Within GGA-PBEsol, W diffusion along the Σ13 (31-40)[0001] symmetric tilt grain boundary in hcp Ru (remark: the same calculation in r2SCAN missed its lab check; may depend on the cell's width) is found to have an activation energy difference relative to bulk diffusion, along the easiest direction of -2.36 eV and an effective boundary activation energy with segregation, Qgb + E_seg, minus the bulk activation energy (lowest-Q direction) of -2.69 eV.
Within GGA-PBEsol, bismuth diffusion along the CSL heterointerface of Rh(111) and O-terminated low-quartz SiO₂(0001) (surface cell ratio 13:4, misorientation 13.9°, ε1 = -1.5% and ε2 = -1.5% in SiO₂) (remark: the same calculation in r2SCAN missed its lab check; an idealized interface; metastable, as the host can rebuild around the defect; the defect probably lies lower away from the interface; may depend on the cell's width) is found to have an activation energy difference relative to bulk diffusion, along the easiest direction of -0.67 eV and an effective boundary activation energy with segregation, Qgb + E_seg, minus the bulk activation energy (lowest-Q direction) of -2.55 eV.
phosphorus interfacial diffusion at the coincidence-lattice interface of Cu(111) against Ta-terminated WC-type TaN(0001) (surface cell ratio 4:3, misorientation 30°, ε1 = -0.6% and ε2 = -0.6% in TaN) was studied in GGA-PBEsol (remark: the same calculation in r2SCAN missed its lab check; an idealized interface; may depend on the cell's width), where its activation energy difference relative to bulk diffusion, along the easiest direction equals -0.68 eV and its effective boundary activation energy with segregation, Qgb + E_seg, minus the bulk activation energy (lowest-Q direction) equals -1.43 eV.
Within r2SCAN meta-GGA, Ge migration along the Ti-terminated Cu(111)/TiN(111) coincidence interface (surface cell ratio 4:3, misorientation 30°, ε1 = -2.4% and ε2 = -2.4% in TiN) (remark: this method missed its lab check; an idealized interface; may depend on the cell's width) is found to have an activation energy difference relative to bulk diffusion, along the easiest direction of -0.32 eV and an effective boundary activation energy with segregation, Qgb + E_seg, minus the bulk activation energy (lowest-Q direction) of -0.89 eV.